Simulation summary

Compound & Symmetry & System & Method & E$_{strained}$ − E$_{unstrained}$ [meV per atom] & Half-trace of the in-plane stress tensor (compression negative) [GPa] \\
\hline
Ca2AuO2Cl & R-3m & +2% biaxial strain in the (0001) plane, other dimensions held & MS0 & 6.348 & 2.776 \\